Calculated properties

Calculations on triclinic KMo₂S₄ (P1̄) with r2SCAN+rVV10 yield a density of 3.96 g/cm³ and a cohesive energy of 4.68 eV/atom.